r²SCAN gives Dy3Sb5O12 in I-43m a bulk modulus K of 74 GPa.
the study of a defect in DD-RSH-CAM (with r2SCAN's lattice and size correction) predicts that manganese replacing gallium in Ga₅La₃O₁₂ in Ia3̄d has an E_C − E_D (DD-RSH-CAM) of 4.09 eV and a defect acceptor ionization energy E_A − E_V from DD-RSH-CAM of 3.42 eV.
r²SCAN predicts that Sc2MnOs3 in P63/mmc has a bulk modulus K of 199 GPa.
r²SCAN gives open-framework Si (Si24) an elongation of the equilibrium crystal shape of 1.152, an equilibrium crystal shape (ECS) flatness of 1.06, a percentage area of the main crystallographic form in the equilibrium habit of 23 %, a weighted surface energy of the Wulff shape of 1.29 J/m², an energy of formation of a 5 nm nanocrystal of 0.329 eV atom⁻¹ and a sphericity of the equilibrium crystal shape of 0.96. Experiment gives Si (Fd-3m) a surface energy of 1.24 J/m².